DFT results

crystal	symmetry	functional	result
YAgSb	F-43m	r2SCAN+rVV10, with independent particles	extinction coefficient k of the film at 193 nm 1.84; thin-film refractive index (n) at λ = 193 nm 1.08; film thickness required to reach an optical density of 3 at 193 nm 61 nm
rhombohedral Nb2Cr3Al	R-3m, no. 166	r2SCAN, with independent particles	extinction coefficient k of the film at 193 nm 2.36; thin-film refractive index (n) at λ = 193 nm 0.98; film thickness required to reach an optical density of 3 at 193 nm 48 nm
rhodonite (MnSiO3)	P-1	r2SCAN+U with the gap of HSE06, with independent particles	extinction coefficient k of the film at 193 nm 0.13; thin-film refractive index (n) at λ = 193 nm 2.00
rhombohedral Rh2Cu3	R-3m, no. 166	r2SCAN+rVV10, with independent particles	extinction coefficient k of the film at 193 nm 1.83; thin-film refractive index (n) at λ = 193 nm 1.03; film thickness required to reach an optical density of 3 at 193 nm 62 nm
cubic Zr3Cd2O	P4_132, no. 213	r2SCAN+rVV10, with independent particles	extinction coefficient k of the film at 193 nm 2.09; thin-film refractive index (n) at λ = 193 nm 1.37
MgAl2O4 spinel	-	r2SCAN with the gap of HSE06, with independent particles	extinction coefficient k of the film at 193 nm 0.00; thin-film refractive index (n) at λ = 193 nm 1.84
triclinic Au4Tl2Sb	P-1, no. 2	r2SCAN, with independent particles	extinction coefficient k of the film at 193 nm 1.62; thin-film refractive index (n) at λ = 193 nm 1.13
inverse trirutile Cr2WO6	-	r2SCAN+U with the gap of HSE06, with independent particles	extinction coefficient k of the film at 193 nm 1.39; thin-film refractive index (n) at λ = 193 nm 2.22
orthorhombic V6Mo5Ir	Immm, no. 71	r2SCAN, with independent particles	extinction coefficient k of the film at 193 nm 2.91; thin-film refractive index (n) at λ = 193 nm 0.90; film thickness required to reach an optical density of 3 at 193 nm 38 nm
RhTi3S6	R-3	r2SCAN, with independent particles	extinction coefficient k of the film at 193 nm 1.78; thin-film refractive index (n) at λ = 193 nm 1.60
orthorhombic PtSn4	Ccce, no. 68	r2SCAN, with independent particles	extinction coefficient k of the film at 193 nm 2.19; thin-film refractive index (n) at λ = 193 nm 0.82
rhombohedral Sb4TeSe2	R-3m, no. 166	r2SCAN+D4, with independent particles	extinction coefficient k of the film at 193 nm 1.66; thin-film refractive index (n) at λ = 193 nm 0.98
orthorhombic Er2NiGe	Amm2, no. 38	r2SCAN, with independent particles	extinction coefficient k of the film at 193 nm 1.96; thin-film refractive index (n) at λ = 193 nm 1.57; film thickness required to reach an optical density of 3 at 193 nm 55 nm
orthorhombic NH4MnF3 perovskite	-	r2SCAN+U with the gap of HSE06, with independent particles	extinction coefficient k of the film at 193 nm 0.01; thin-film refractive index (n) at λ = 193 nm 1.64
monoclinic Ti2Nb5Mo4	C2/m, no. 12	r2SCAN, with independent particles	extinction coefficient k of the film at 193 nm 2.92; thin-film refractive index (n) at λ = 193 nm 0.90; film thickness required to reach an optical density of 3 at 193 nm 38 nm
rhombohedral Ni4As3Se5	R3, no. 146	r2SCAN+rVV10, with independent particles	extinction coefficient k of the film at 193 nm 1.63; thin-film refractive index (n) at λ = 193 nm 1.54; film thickness required to reach an optical density of 3 at 193 nm 67 nm
rhombohedral Cr6Re7	R-3m, no. 166	r2SCAN, with independent particles	extinction coefficient k of the film at 193 nm 3.08; thin-film refractive index (n) at λ = 193 nm 1.09
orthorhombic ScPdGa	Pnma, no. 62	r2SCAN, with independent particles	extinction coefficient k of the film at 193 nm 1.84; thin-film refractive index (n) at λ = 193 nm 1.19
chalcopyrite CdSiAs2	-	r2SCAN+rVV10 with the gap of HSE06, with independent particles	extinction coefficient k of the film at 193 nm 2.56; thin-film refractive index (n) at λ = 193 nm 1.67
α-Mg3Bi2	-	r2SCAN with the gap of HSE06, with independent particles	extinction coefficient k of the film at 193 nm 2.14; thin-film refractive index (n) at λ = 193 nm 0.66
tetragonal HoMn2Si2	I4/mmm, no. 139	r2SCAN, with independent particles	extinction coefficient k of the film at 193 nm 1.92; thin-film refractive index (n) at λ = 193 nm 2.13
hexagonal SrScSi4N7	P6_3mc, no. 186	r2SCAN with the gap of HSE06, with independent particles	extinction coefficient k of the film at 193 nm 0.59; thin-film refractive index (n) at λ = 193 nm 2.38
Ta2Nb5Mo4	C2/m	r2SCAN, with independent particles	extinction coefficient k of the film at 193 nm 3.05; thin-film refractive index (n) at λ = 193 nm 1.00; film thickness required to reach an optical density of 3 at 193 nm 36 nm
rhombohedral MgTi4Co5	R-3m, no. 166	r2SCAN, with independent particles	extinction coefficient k of the film at 193 nm 1.91; thin-film refractive index (n) at λ = 193 nm 1.04; film thickness required to reach an optical density of 3 at 193 nm 59 nm